Computed values

RPBE on rescaled r²SCAN geometries gives a free-standing 1.25 nm diameter [100] nanowire of NbAs in I41md (24 atoms per repeat, as Nb12As12) (remark: this method missed its lab check on elements' work functions; partly reconstructed from the ideal cut) a work function of 4.21 eV.
rev-vdW-DF2 gives an adlayer of atomic Cl on Co/Si-terminated CoSi2(110) (1.21 nm² cell) (remark: lies above a mixture of thinner and denser layers in rev-vdW-DF2) a work function (12.4 per nm²) of 5.41 eV and a mean Bader charge per adsorbate (12.4 per nm²) of -0.60 e.
r²SCAN+rVV10 gives epitaxial Pd strained to the in-plane lattice of Al(110) (3 monolayers) a work function of 4.80 eV, a shortest distance from the first layer to substrate Al of 2.47 Å, a magnitude of the top layer's Hirshfeld spin moment per atom of 0.00 μB and a top layer's d-band centre relative to the Fermi level of -1.55 eV.
RPBE on rescaled r²SCAN geometries gives a freestanding (0001) thin film (t = 0.8 nm) of MoP (molybdenum phosphide) in #187 (5 atomic layers, both faces Mo-terminated, with 5.5 O atoms/nm² adsorbed in an ordered layer on the top face) (remark: this method missed its lab check on elements' work functions) a work function (mean of the top and bottom faces) of 4.33 eV.
PBEsol on rescaled r²SCAN geometries predicts that a free-standing 0.66 nm thick (100) film of CoSi in P213 (12 atomic layers, both faces Co/Si-terminated and cut 0.87 Å above the next Co/Si layer, with 5.2 F atoms/nm² adsorbed in an ordered layer on the top face) (remark: this method missed its lab check on elements' work functions) has a work function (mean of the top and bottom faces) of 5.32 eV.
r²SCAN+rVV10 predicts that pseudomorphic Ta on Al(100) (3 monolayers) has a work function of 4.90 eV, a shortest distance from the first layer to substrate Al of 2.83 Å, a magnitude of the top layer's Hirshfeld spin moment per atom of 0.00 μB and a top layer's d-band centre relative to the Fermi level of 1.03 eV.
rev-vdW-DF2 predicts that an adlayer of NH2 on Ir(211) (1.09 nm² cell) has a work function (7.3 per nm²) of 2.50 eV, a mean Bader charge per adsorbate (7.3 per nm²) of -0.30 e, a work function (9.1 per nm²) of 3.12 eV, a mean Bader charge per adsorbate (9.1 per nm²) of -0.29 e, a work function (11.0 per nm²) of 3.21 eV and a mean Bader charge per adsorbate (11.0 per nm²) of -0.29 e.
RPBE//r²SCAN+rVV10 predicts that initially bare Cu(111), after adsorbing 1.5 Br per nm² (0.66 nm² cell) (remark: r2SCAN+rVV10 missed its lab check on level shifts) has a work function of 4.67 eV and a change in work function from the unmodified surface of 0.01 eV.